Computed values

r2SCAN+rVV10 gives La2SiO4Se (Pbcm) a K<sub>0</sub> of 110 GPa.